Calculated properties

crystal	symmetry	system	functional	remark	surface energy γ [J/m2]
Cu3Pt3Co(11-20) surface	No. 160	5.3 Å film	EAM (force field)	-	2.14
Al2SiS(110) surface	No. 122	7.8 Å film	WC	doubtful: it includes the strain energy of another functional's geometry	0.80
Zr2MnCu	P4/mmm	(110) surface, 6.8 Å film	hybrid DFT (HSE06)	doubtful: it includes the strain energy of another functional's geometry	2.04
In2Rh4LaCa(11-20) surface	No. 187	6.8 Å film	DFT (r2SCAN)	-	1.15